DD-r²SCANH with spin-orbit coupling predicts that Sr2Si5N8 (Pmn21) (based on the r2SCAN crystal structure) has a calculated band-gap energy of 5.35 eV. In experiments on it, the optical gap is 4.4 eV (approximate, reflection spectrum).

GLLB-SC predicts that tetragonal BiOI (P4/nmm) (on the r2SCAN+rVV10 structure) has a calculated min. direct gap of 3.29 eV. In experiments on BiOI (P4/nmm), the smallest direct gap is 1.94 eV (298 K, optical absorption).